- Bi1 S3 Sc1 [R3c, #161], valence-band holes: r²SCAN+SOC (remark: The undoped crystal's own electrons and holes change the coefficient by 10 μV/K or more up to 10¹⁸ per cm³ at 900 K, and the second set's often at heavier doping and lower temperature too. Those values hang on the gap, and on giving electrons and holes the same relaxation time. r2SCAN usually makes a gap too narrow. HSE06 gives these bands a gap of 1.61 eV) thermopower at 300 K for a doping level of 1e+18 cm⁻³ 607 uV/K, thermopower at 300 K for a doping level of 1e+19 cm⁻³ 410 uV/K, thermopower at 300 K for a doping level of 1e+20 cm⁻³ 216 uV/K, thermopower at 300 K for a doping level of 1e+21 cm⁻³ 53 uV/K
- NbV3O10 [P-4m2], holes: r²SCAN+SOC thermopower at 600 K for a doping level of 1e+18 cm⁻³ 695 uV/K, thermopower at 600 K for a doping level of 1e+19 cm⁻³ 496 uV/K, thermopower at 600 K for a doping level of 1e+20 cm⁻³ 301 uV/K, thermopower at 600 K for a doping level of 1e+21 cm⁻³ 122 uV/K